DFT results

Q: What does r2SCAN meta-GGA give for La2MoO6 (C2/c)?
A: The hole mass (along c) is 1.1 m_e.

Task: estimate the r2SCAN+U+rVV10 result for Cs2TiBr4 (I4/mmm).
Answer: hole mass (in the ab plane) 4.2 m_e

Task: estimate the r2SCAN+U result for BaYFe2O5 (P4/mmm).
Answer: hole mass (in the ab plane) 4.9 m_e and hole mass (along c) 0.70 m_e

Q: What does r2SCAN+rVV10 give for CdGa2Cl4 (Pbam)?
A: The hole mass (along a) is 0.84 m_e, the hole mass (along c) is 0.96 m_e and the hole mass (along b) is 6.2 m_e.

Task: estimate the r2SCAN meta-GGA result for barium fluorotitanate (R-3).
Answer: hole mass (in the ab plane) 11 m_e and hole mass (along c) 7.8 m_e

Task: estimate the r2SCAN meta-GGA result for AsP2O7 (P1).
Answer: hole mass (at 6° from a) 2.8 m_e, hole mass (at 2° from the normal to the ab plane) 4.9 m_e and hole mass (at 6° from the normal to the ac plane) 29 m_e

Task: estimate the r2SCAN+rVV10 result for Cs3OBr (P63/mmc).
Answer: hole mass (in the ab plane) 11 m_e and hole mass (along c) 12 m_e

Q: What does r2SCAN+U give for MgV2O4 (I4_1/a)?
A: The hole mass (in the ab plane) is 4.0 m_e and the hole mass (along c) is 13 m_e.